Calculated properties

* β-Si₃N₄ (0001) facet functionalized with NH₂ at 6.0/nm² and NH at 6.0/nm², surface N atom (bonded to 2 Si, and to Hf of the adsorbate; 1.5 Å below the adsorbate-free surface's top heavy atom) beside the adsorbed product of the step Hf-N-H* + TaCl5 → Hf-N-TaCl4* + HCl (earlier: HfCl4 binds at N-H and loses Cl as HCl, then NH3 replaces the grafted group's Cl with NH2, releasing HCl (three times)), surface concentration Γ = 0.67 nm⁻²: HSE06 ΔSCF on r²SCAN+rVV10 geometries (remark: its lab check passed, but had no case like this; the product may have lower forms) N 1s binding energy (referenced to the vacuum level of the adsorbate-free surface, calibrated to one measured line) 399.75 eV, E_B(N 1s) − E_B(substrate N 1s) -0.69 eV